Simulation summary

At the r2SCAN+rVV10 level, the reaction PH3(g) → PH2* + H* (dissociative adsorption) at two bonded surface atoms (bare Ge and bare Ge) on otherwise H-covered Si(110) (1.25 nm² cell) shows a length of the new P-Ge bond in the product of 2.35 Å and a length of the new H-Ge bond in the product of 1.54 Å.
According to r2SCAN+rVV10, the reaction PH3(g) → PH2* + H* (dissociative adsorption) at the two atoms of one dimer (bare Ge and bare Ge) on clean Ge0.875Sn0.125(001)-(2×1), coherently strained to the Ge lattice constant (−1.9%) (2.56 nm² cell) (remark: one random arrangement of the alloy) has a length of the new P-Ge bond in the product of 2.34 Å and a length of the new H-Ge bond in the product of 1.54 Å.